Computed values

Task: estimate the PET-MAD-S 1.6 (machine-learned potential) result for orthorhombic Sn2AgAu3 in Cmcm, no. 63 (remark: without LO-TO splitting).
Answer: ω_max(Γ) 172 1/cm

Task: estimate the SevenNet-l3i5 (machine-learned potential) result for rhombohedral MoTaZr2C4 in R3m, no. 160 (remark: without LO-TO splitting).
Answer: ω_max(Γ) 681 1/cm

Q: What does DFT (PBEsol) give for monoclinic ThPo2Br2 in C2/m, no. 12 (remark: without LO-TO splitting)?
A: The ω_max(Γ) is 165 1/cm.

Q: What does DFT (PBEsol) give for tetragonal IrLaMgGe2 in I-4m2, no. 119 (remark: without LO-TO splitting)?
A: The ω_max(Γ) is 311 1/cm.

Q: What does DFT (PBEsol) give for monoclinic ZrScSr2O6 in P2_1/c, no. 14 (remark: without LO-TO splitting)?
A: The ω_max(Γ) is 729 1/cm.

Task: estimate the PET-MAD-S 1.6 (machine-learned potential) result for Ti2CuAl4 in R3m (remark: without LO-TO splitting).
Answer: ω_max(Γ) 363 1/cm

Task: estimate the WC result for Ca2NiCu in R3m (remark: without LO-TO splitting).
Answer: ω_max(Γ) 259 1/cm

Q: What does PET-OMAD-S (machine-learned potential) give for tetragonal InCuAu2 in I4/mmm, no. 139 (remark: without LO-TO splitting)?
A: The ω_max(Γ) is 161 1/cm.